{"compound": "low-cristobalite SiO2(101) (single-silanol coverage: 4.9 nm⁻²)", "system": "band of the C-C stretch of CH bonded to two C and Ru (the lower in wavenumber of 2 such; one mode per cell) at the reacting site before the step O-Ru(C5H5)* + H2O → O-Ru(OH)* + CpH (earlier: RuCp2 binds at O-H and loses Cp as CpH), 1.6 nm² cell", "method": "PBEsol", "remark": "not checked against measurements", "infrared intensity (per cell, field normal to the surface) [km/mol]": 6.6}